DFT results

Crystal  Space group  System  Theory  d_NN(B–Ru) at q = -1 [angstrom]  B off-site displacement, q = -1 [angstrom]
FeSi-type RuSi  P213  B on Si's site  HSE06  2.24  0.15